DFT results

L10 TiGa was studied in RPBE, where its cell length a equals 2.8442 Å and its unit cell dimension c equals 4.0077 Å.

the reaction MoOBr* → MoBr* + O* on Mo(321) was studied in RPBE//rev-vdW-DF2 (remark: this method puts whole depositions too far uphill), where its reaction energy at infinite separation of the adsorbed species equals -0.19 eV.